formula, symmetry, system, functional, remark, result
Ga4CdSb4S, R3m, n-type conduction, HSE06+SOC, -, maximum S²σ/τ at 300 K 5.6 ×10¹⁰ W/(m K² s); maximum S²σ/τ at 600 K 21 ×10¹⁰ W/(m K² s)
ordered HgSe0.2S0.8, P3m1, hole-type charge carriers, r²SCAN+SOC, "The undoped crystal's own electrons and holes change the coefficient by 10 μV/K or more up to 10¹⁹ per cm³ at 300 K, up to 10²⁰ at 600 K and up to 10²⁰ at 900 K, and the second set's often at heavier doping and lower temperature too. Those values, of which some even have their sign reversed, hang on the gap, and on giving electrons and holes the same relaxation time. r2SCAN can close a real gap", maximum S²σ/τ at 300 K 2.8 ×10¹⁰ W/(m K² s); maximum S²σ/τ at 600 K 10 ×10¹⁰ W/(m K² s); maximum S²σ/τ at 900 K 21 ×10¹⁰ W/(m K² s)
AlSr3Sb3, Cmce, n-type conduction, HSE06+SOC, -, maximum S²σ/τ at 300 K 4.4 ×10¹⁰ W/(m K² s)
LaTe3, Cmcm, n-type conduction, r²SCAN+SOC, "The undoped crystal's own electrons and holes change the coefficient by 10 μV/K or more up to 10²¹ per cm³ at 300 K, up to 10²¹ at 600 K and up to 10²¹ at 900 K, and the second set's often at heavier doping and lower temperature too. Those values hang on the overlap, and on giving electrons and holes the same relaxation time. r2SCAN can close a real gap. HSE06 gives these bands no gap", maximum S²σ/τ at 600 K 0.90 ×10¹⁰ W/(m K² s); maximum S²σ/τ at 900 K 2.0 ×10¹⁰ W/(m K² s)